Relaxed structures from a DFT study of RuO4 adsorbed on Ru(10-15) precovered with 5.9 Si per nm²

They can include metastable forms and reference structures, such as a clean host or a free molecule. Learned potentials proposed many of the starting structures, and made any amorphous part.

A slab (O4Ru81Si8), relaxed in rev-vdW-DF2 with the first 40 atoms held:
93
Lattice="12.5651 0 0 -1.1695 10.7792 0 0 0 22.5" pbc="T T F"
Ru 6.883 0.747 6
Ru 6.591 3.442 6
Ru 6.299 6.136 6
Ru 6.006 8.831 6
Ru 0.308 0.034 6.134
Ru 0.016 2.728 6.134
Ru -0.276 5.423 6.134
Ru -0.569 8.118 6.134
Ru 4.544 1.856 6.804
Ru 4.252 4.551 6.804
Ru 3.96 7.246 6.804
Ru 3.667 9.941 6.804
Ru 10.535 1.143 6.937
Ru 10.242 3.838 6.937
Ru 9.95 6.533 6.937
Ru 9.657 9.227 6.937
Ru 2.498 0.271 7.607
Ru 2.205 2.966 7.607
Ru 1.913 5.661 7.607
Ru 1.621 8.355 7.607
Ru 8.196 2.252 7.741
Ru 7.903 4.947 7.741
Ru 7.611 7.642 7.741
Ru 7.318 10.337 7.741
Ru 0.159 1.381 8.411
Ru -0.134 4.075 8.411
Ru -0.426 6.77 8.411
Ru -0.718 9.465 8.411
Ru 6.149 0.667 8.544
Ru 5.857 3.362 8.544
Ru 5.564 6.057 8.544
Ru 5.272 8.752 8.544
Ru 10.385 2.49 9.214
Ru 10.092 5.185 9.214
Ru 9.8 7.88 9.214
Ru 9.508 10.574 9.214
Ru 3.81 1.777 9.348
Ru 3.518 4.471 9.348
Ru 3.225 7.166 9.348
Ru 2.933 9.861 9.348
Ru 8.312 0.892 10.002
Ru 8.015 3.6 9.998
Ru 7.736 6.301 10.011
Ru 7.445 8.981 9.991
Ru 1.767 0.196 10.169
Ru 1.482 2.88 10.17
Ru 1.185 5.575 10.161
Ru 0.886 8.28 10.162
Ru 5.115 10.105 10.834
Ru 5.996 2.014 10.855
Ru 11.678 3.982 10.948
Ru 5.714 4.717 10.872
Ru 5.383 7.397 10.855
Ru 11.975 1.3 10.952
Ru 11.388 6.683 10.955
Ru 11.092 9.382 10.954
Ru 3.978 0.447 11.563
Ru 9.625 2.399 11.639
Ru 3.696 3.129 11.569
Ru 3.393 5.818 11.561
Ru 3.085 8.53 11.56
Ru 9.321 5.102 11.671
Ru 9.046 7.808 11.697
Ru 8.716 10.46 11.702
Ru 1.579 1.537 12.522
Ru 1.265 4.192 12.475
Ru 0.967 6.914 12.465
Ru 6.706 8.925 12.484
Ru 0.669 9.653 12.474
Ru 7.589 0.809 12.601
Ru 7.293 3.504 12.594
Ru 7.074 6.16 12.572
Ru 11.79 2.63 13.173
Ru 11.533 5.303 13.189
Ru 11.262 8.053 13.196
Ru 10.918 10.742 13.19
Ru 5.294 1.947 13.355
Ru 5.018 4.725 13.437
Ru 4.464 10.014 13.401
Si 9.856 1.092 13.739
Si 9.596 3.721 13.726
Si 9.56 6.472 13.743
Ru 4.377 7.342 13.705
Si 2.592 5.672 13.84
Si 2.254 8.493 13.844
Si 3.369 0.347 13.873
Si 3.087 3.087 13.874
Si 9.181 9.188 13.85
O 8.128 6.234 14.55
Ru 6.702 7.67 14.696
O 5.432 6.127 14.924
O 5.128 8.86 14.929
O 8.187 8.924 15.132

A slab (O4Ru81Si8), relaxed in rev-vdW-DF2 with the first 40 atoms held:
93
Lattice="12.5651 0 0 -1.1695 10.7792 0 0 0 22.5" pbc="T T F"
Ru 6.883 0.747 6
Ru 6.591 3.442 6
Ru 6.299 6.136 6
Ru 6.006 8.831 6
Ru 0.308 0.034 6.134
Ru 0.016 2.728 6.134
Ru -0.276 5.423 6.134
Ru -0.569 8.118 6.134
Ru 4.544 1.856 6.804
Ru 4.252 4.551 6.804
Ru 3.96 7.246 6.804
Ru 3.667 9.941 6.804
Ru 10.535 1.143 6.937
Ru 10.242 3.838 6.937
Ru 9.95 6.533 6.937
Ru 9.657 9.227 6.937
Ru 2.498 0.271 7.607
Ru 2.205 2.966 7.607
Ru 1.913 5.661 7.607
Ru 1.621 8.355 7.607
Ru 8.196 2.252 7.741
Ru 7.903 4.947 7.741
Ru 7.611 7.642 7.741
Ru 7.318 10.337 7.741
Ru 0.159 1.381 8.411
Ru -0.134 4.075 8.411
Ru -0.426 6.77 8.411
Ru -0.718 9.465 8.411
Ru 6.149 0.667 8.544
Ru 5.857 3.362 8.544
Ru 5.564 6.057 8.544
Ru 5.272 8.752 8.544
Ru 10.385 2.49 9.214
Ru 10.092 5.185 9.214
Ru 9.8 7.88 9.214
Ru 9.508 10.574 9.214
Ru 3.81 1.777 9.348
Ru 3.518 4.471 9.348
Ru 3.225 7.166 9.348
Ru 2.933 9.861 9.348
Ru 8.327 0.909 9.993
Ru 8.036 3.594 9.992
Ru 7.731 6.285 10.006
Ru 7.436 8.993 10.007
Ru 1.767 0.188 10.167
Ru 1.475 2.889 10.169
Ru 1.186 5.584 10.176
Ru 0.893 8.275 10.175
Ru 5.967 2.01 10.814
Ru 5.701 4.723 10.844
Ru 5.12 10.085 10.844
Ru 11.972 1.294 10.95
Ru 5.41 7.404 10.856
Ru 11.094 9.378 10.948
Ru 11.679 3.998 10.953
Ru 11.391 6.691 10.954
Ru 3.987 0.416 11.556
Ru 3.691 3.144 11.557
Ru 3.401 5.83 11.566
Ru 9.039 7.796 11.644
Ru 3.107 8.511 11.566
Ru 9.619 2.408 11.721
Ru 9.312 5.076 11.7
Ru 8.722 10.513 11.7
Ru 7.569 0.841 12.475
Ru 1.561 1.526 12.485
Ru 7.28 3.495 12.474
Ru 1.272 4.252 12.495
Ru 0.997 6.929 12.521
Ru 0.689 9.593 12.492
Ru 7.006 6.222 12.599
Ru 6.716 8.898 12.6
Ru 11.846 2.651 13.178
Ru 11.528 5.36 13.182
Ru 11.203 8.029 13.174
Ru 10.943 10.712 13.177
Ru 5.062 4.59 13.429
Ru 4.709 7.328 13.36
Ru 4.463 10.079 13.43
Ru 5.211 1.93 13.598
Si 9.278 6.486 13.735
Si 8.995 9.127 13.734
Si 3.24 0.335 13.828
Si 10.097 1.064 13.84
Si 2.942 3.055 13.829
Si 9.798 3.825 13.841
Si 2.799 5.727 13.873
Si 2.502 8.479 13.875
Ru 7.502 2.177 14.722
O 6.161 0.668 14.884
O 5.868 3.366 14.883
O 9.081 1.002 15.111
O 8.791 3.664 15.111

A slab (O4Ru81Si8), relaxed in rev-vdW-DF2 with the first 40 atoms held:
93
Lattice="12.5651 0 0 -1.1695 10.7792 0 0 0 22.5" pbc="T T F"
Ru 6.883 0.747 6
Ru 6.591 3.442 6
Ru 6.299 6.136 6
Ru 6.006 8.831 6
Ru 0.308 0.034 6.134
Ru 0.016 2.728 6.134
Ru -0.276 5.423 6.134
Ru -0.569 8.118 6.134
Ru 4.544 1.856 6.804
Ru 4.252 4.551 6.804
Ru 3.96 7.246 6.804
Ru 3.667 9.941 6.804
Ru 10.535 1.143 6.937
Ru 10.242 3.838 6.937
Ru 9.95 6.533 6.937
Ru 9.657 9.227 6.937
Ru 2.498 0.271 7.607
Ru 2.205 2.966 7.607
Ru 1.913 5.661 7.607
Ru 1.621 8.355 7.607
Ru 8.196 2.252 7.741
Ru 7.903 4.947 7.741
Ru 7.611 7.642 7.741
Ru 7.318 10.337 7.741
Ru 0.159 1.381 8.411
Ru -0.134 4.075 8.411
Ru -0.426 6.77 8.411
Ru -0.718 9.465 8.411
Ru 6.149 0.667 8.544
Ru 5.857 3.362 8.544
Ru 5.564 6.057 8.544
Ru 5.272 8.752 8.544
Ru 10.385 2.49 9.214
Ru 10.092 5.185 9.214
Ru 9.8 7.88 9.214
Ru 9.508 10.574 9.214
Ru 3.81 1.777 9.348
Ru 3.518 4.471 9.348
Ru 3.225 7.166 9.348
Ru 2.933 9.861 9.348
Ru 8.314 0.906 9.996
Ru 8.023 3.601 10.01
Ru 7.74 6.293 9.982
Ru 7.436 8.977 10.009
Ru 1.773 0.193 10.177
Ru 1.478 2.889 10.176
Ru 1.189 5.583 10.178
Ru 0.89 8.278 10.174
Ru 6.002 2.014 10.848
Ru 5.691 4.7 10.84
Ru 5.401 7.411 10.846
Ru 5.12 10.091 10.839
Ru 11.096 9.391 10.95
Ru 11.966 1.305 10.961
Ru 11.675 3.993 10.963
Ru 11.389 6.689 10.955
Ru 3.982 0.429 11.569
Ru 3.687 3.116 11.563
Ru 3.398 5.827 11.592
Ru 3.088 8.512 11.562
Ru 8.751 10.489 11.642
Ru 9.611 2.42 11.681
Ru 9.324 5.119 11.694
Ru 9.023 7.774 11.698
Ru 1.551 1.525 12.493
Ru 1.268 4.235 12.505
Ru 6.992 6.206 12.489
Ru 0.984 6.943 12.494
Ru 0.699 9.628 12.505
Ru 7.576 0.809 12.584
Ru 7.275 3.492 12.562
Ru 6.733 8.923 12.575
Ru 11.785 2.638 13.211
Ru 11.54 5.347 13.193
Ru 11.248 8.066 13.171
Ru 10.909 10.728 13.175
Ru 5.279 1.858 13.334
Ru 4.421 9.992 13.32
Ru 4.905 4.518 13.52
Ru 4.755 7.316 13.493
Si 9.866 1.05 13.73
Si 8.999 9.194 13.737
Si 2.962 3.012 13.848
Si 9.72 3.808 13.77
Si 9.526 6.546 13.847
Si 3.339 0.34 13.888
Si 2.707 5.777 13.863
Si 2.476 8.417 13.88
O 8.244 3.807 14.535
Ru 6.96 5.533 14.909
O 5.863 7.045 15.043
O 8.672 6.453 15.238
O 5.613 4.327 15.303

A slab (O4Ru81Si8, net moment 1.3 μB), relaxed in rev-vdW-DF2 with the first 40 atoms held:
93
Lattice="12.5651 0 0 -1.1695 10.7792 0 0 0 22.5" pbc="T T F"
Ru 6.883 0.747 6
Ru 6.591 3.442 6
Ru 6.299 6.136 6
Ru 6.006 8.831 6
Ru 0.308 0.034 6.134
Ru 0.016 2.728 6.134
Ru -0.276 5.423 6.134
Ru -0.569 8.118 6.134
Ru 4.544 1.856 6.804
Ru 4.252 4.551 6.804
Ru 3.96 7.246 6.804
Ru 3.667 9.941 6.804
Ru 10.535 1.143 6.937
Ru 10.242 3.838 6.937
Ru 9.95 6.533 6.937
Ru 9.657 9.227 6.937
Ru 2.498 0.271 7.607
Ru 2.205 2.966 7.607
Ru 1.913 5.661 7.607
Ru 1.621 8.355 7.607
Ru 8.196 2.252 7.741
Ru 7.903 4.947 7.741
Ru 7.611 7.642 7.741
Ru 7.318 10.337 7.741
Ru 0.159 1.381 8.411
Ru -0.134 4.075 8.411
Ru -0.426 6.77 8.411
Ru -0.718 9.465 8.411
Ru 6.149 0.667 8.544
Ru 5.857 3.362 8.544
Ru 5.564 6.057 8.544
Ru 5.272 8.752 8.544
Ru 10.385 2.49 9.214
Ru 10.092 5.185 9.214
Ru 9.8 7.88 9.214
Ru 9.508 10.574 9.214
Ru 3.81 1.777 9.348
Ru 3.518 4.471 9.348
Ru 3.225 7.166 9.348
Ru 2.933 9.861 9.348
Ru 8.321 0.896 10.006
Ru 8.025 3.581 10.005
Ru 7.73 6.307 10.005
Ru 7.441 8.995 10.008
Ru 1.765 0.194 10.165
Ru 1.481 2.89 10.177
Ru 1.19 5.581 10.174
Ru 0.886 8.273 10.163
Ru 5.997 2.02 10.836
Ru 5.71 4.709 10.838
Ru 5.413 7.399 10.835
Ru 5.11 10.096 10.833
Ru 11.97 1.3 10.948
Ru 11.385 6.682 10.947
Ru 11.089 9.381 10.942
Ru 11.68 3.998 10.95
Ru 3.971 0.436 11.551
Ru 3.692 3.134 11.568
Ru 9.336 5.102 11.642
Ru 3.4 5.818 11.567
Ru 3.093 8.509 11.551
Ru 9.61 2.376 11.714
Ru 9.017 7.825 11.715
Ru 8.709 10.488 11.735
Ru 1.582 1.548 12.498
Ru 1.292 4.236 12.503
Ru 0.992 6.911 12.496
Ru 0.697 9.608 12.475
Ru 7.564 0.839 12.6
Ru 7.305 3.534 12.586
Ru 7.016 6.198 12.585
Ru 6.696 8.885 12.602
Ru 11.851 2.674 13.162
Ru 11.502 5.336 13.171
Ru 11.266 8.013 13.158
Ru 10.994 10.736 13.16
Ru 5.007 4.633 13.323
Ru 5.265 1.933 13.364
Ru 4.677 7.326 13.366
Ru 4.32 10.014 13.5
Si 9.586 3.794 13.733
Si 9.3 6.432 13.732
Si 3.27 0.332 13.852
Si 10.168 1.136 13.882
Si 3.074 3.044 13.879
Si 2.779 5.772 13.879
Si 2.394 8.454 13.854
Si 9.296 9.158 13.882
O 6.632 0.72 14.483
O 5.755 8.803 14.482
Ru 7.096 10.312 14.827
O 9.395 1.07 15.323
O 8.53 9.053 15.324

A slab (O4Ru81Si8, net moment 0.9 μB), relaxed in rev-vdW-DF2 with the first 40 atoms held:
93
Lattice="12.5651 0 0 -1.1695 10.7792 0 0 0 22.5" pbc="T T F"
Ru 6.883 0.747 6
Ru 6.591 3.442 6
Ru 6.299 6.136 6
Ru 6.006 8.831 6
Ru 0.308 0.034 6.134
Ru 0.016 2.728 6.134
Ru -0.276 5.423 6.134
Ru -0.569 8.118 6.134
Ru 4.544 1.856 6.804
Ru 4.252 4.551 6.804
Ru 3.96 7.246 6.804
Ru 3.667 9.941 6.804
Ru 10.535 1.143 6.937
Ru 10.242 3.838 6.937
Ru 9.95 6.533 6.937
Ru 9.657 9.227 6.937
Ru 2.498 0.271 7.607
Ru 2.205 2.966 7.607
Ru 1.913 5.661 7.607
Ru 1.621 8.355 7.607
Ru 8.196 2.252 7.741
Ru 7.903 4.947 7.741
Ru 7.611 7.642 7.741
Ru 7.318 10.337 7.741
Ru 0.159 1.381 8.411
Ru -0.134 4.075 8.411
Ru -0.426 6.77 8.411
Ru -0.718 9.465 8.411
Ru 6.149 0.667 8.544
Ru 5.857 3.362 8.544
Ru 5.564 6.057 8.544
Ru 5.272 8.752 8.544
Ru 10.385 2.49 9.214
Ru 10.092 5.185 9.214
Ru 9.8 7.88 9.214
Ru 9.508 10.574 9.214
Ru 3.81 1.777 9.348
Ru 3.518 4.471 9.348
Ru 3.225 7.166 9.348
Ru 2.933 9.861 9.348
Ru 8.318 0.89 10.015
Ru 8.029 3.599 10.012
Ru 7.731 6.303 10.016
Ru 7.441 8.988 9.979
Ru 1.769 0.204 10.164
Ru 1.482 2.889 10.184
Ru 1.182 5.578 10.174
Ru 0.894 8.267 10.165
Ru 5.399 7.393 10.827
Ru 5.105 10.106 10.828
Ru 11.968 1.321 10.945
Ru 6.012 2.018 10.862
Ru 5.718 4.71 10.863
Ru 11.386 6.668 10.941
Ru 11.661 3.989 10.976
Ru 11.093 9.381 10.954
Ru 3.972 0.44 11.562
Ru 3.693 3.13 11.568
Ru 3.386 5.81 11.563
Ru 3.088 8.514 11.562
Ru 9.619 2.379 11.693
Ru 9.321 5.128 11.695
Ru 9.037 7.848 11.657
Ru 8.754 10.444 11.656
Ru 1.581 1.541 12.505
Ru 1.25 4.228 12.509
Ru 0.99 6.899 12.495
Ru 6.697 8.905 12.5
Ru 0.713 9.633 12.452
Ru 7.562 0.805 12.601
Ru 7.28 3.517 12.608
Ru 6.976 6.223 12.601
Ru 11.764 2.644 13.22
Ru 11.474 5.328 13.216
Ru 11.311 8.036 13.177
Ru 11.017 10.746 13.176
Ru 5.278 1.944 13.343
Ru 4.987 4.623 13.344
Ru 4.656 7.343 13.369
Ru 4.374 9.997 13.37
Si 9.563 3.762 13.742
Si 10.024 0.908 13.761
Si 9.403 6.652 13.76
Si 3.36 0.344 13.88
Si 3.038 3.07 13.878
Si 2.767 5.762 13.878
Si 2.38 8.432 13.862
O 5.784 8.806 14.412
O 8.698 0.377 14.63
O 7.993 6.888 14.629
Si 10.03 9.268 14.659
Ru 7.663 9.011 14.933
O 9.278 9.185 16.09

A slab (Ru80Si8), relaxed in rev-vdW-DF2 with the first 40 atoms held:
88
Lattice="12.5651 0 0 -1.1695 10.7792 0 0 0 22.5" pbc="T T F"
Ru 6.883 0.747 6
Ru 6.591 3.442 6
Ru 6.299 6.136 6
Ru 6.006 8.831 6
Ru 0.308 0.034 6.134
Ru 0.016 2.728 6.134
Ru -0.276 5.423 6.134
Ru -0.569 8.118 6.134
Ru 4.544 1.856 6.804
Ru 4.252 4.551 6.804
Ru 3.96 7.246 6.804
Ru 3.667 9.941 6.804
Ru 10.535 1.143 6.937
Ru 10.242 3.838 6.937
Ru 9.95 6.533 6.937
Ru 9.657 9.227 6.937
Ru 2.498 0.271 7.607
Ru 2.205 2.966 7.607
Ru 1.913 5.661 7.607
Ru 1.621 8.355 7.607
Ru 8.196 2.252 7.741
Ru 7.903 4.947 7.741
Ru 7.611 7.642 7.741
Ru 7.318 10.337 7.741
Ru 0.159 1.381 8.411
Ru -0.134 4.075 8.411
Ru -0.426 6.77 8.411
Ru -0.718 9.465 8.411
Ru 6.149 0.667 8.544
Ru 5.857 3.362 8.544
Ru 5.564 6.057 8.544
Ru 5.272 8.752 8.544
Ru 10.385 2.49 9.214
Ru 10.092 5.185 9.214
Ru 9.8 7.88 9.214
Ru 9.508 10.574 9.214
Ru 3.81 1.777 9.348
Ru 3.518 4.471 9.348
Ru 3.225 7.166 9.348
Ru 2.933 9.861 9.348
Ru 8.303 0.901 9.999
Ru 8.011 3.596 9.999
Ru 7.718 6.291 9.999
Ru 7.426 8.986 9.999
Ru 1.767 0.192 10.187
Ru 1.475 2.887 10.187
Ru 1.183 5.582 10.187
Ru 0.89 8.276 10.187
Ru 6 2.015 10.851
Ru 5.708 4.709 10.851
Ru 5.415 7.404 10.851
Ru 5.123 10.098 10.851
Ru 11.973 1.298 10.97
Ru 11.681 3.994 10.969
Ru 11.388 6.688 10.969
Ru 11.096 9.383 10.969
Ru 3.975 0.432 11.565
Ru 3.683 3.127 11.566
Ru 3.391 5.822 11.566
Ru 3.099 8.516 11.565
Ru 9.618 2.407 11.651
Ru 9.326 5.101 11.651
Ru 9.033 7.796 11.651
Ru 8.741 10.491 11.65
Ru 1.554 1.531 12.517
Ru 1.261 4.227 12.517
Ru 0.969 6.921 12.517
Ru 0.676 9.616 12.517
Ru 7.588 0.823 12.605
Ru 7.295 3.517 12.604
Ru 7.004 6.212 12.604
Ru 6.712 8.907 12.605
Ru 11.768 2.64 13.191
Ru 11.475 5.335 13.192
Ru 11.184 8.029 13.191
Ru 10.89 10.724 13.191
Ru 4.404 10.019 13.35
Ru 5.28 1.935 13.35
Ru 4.987 4.629 13.351
Ru 4.696 7.324 13.35
Si 9.849 1.069 13.736
Si 9.556 3.764 13.736
Si 9.262 6.458 13.737
Si 8.973 9.151 13.735
Si 3.34 0.361 13.874
Si 3.047 3.056 13.874
Si 2.755 5.752 13.874
Si 2.463 8.445 13.874
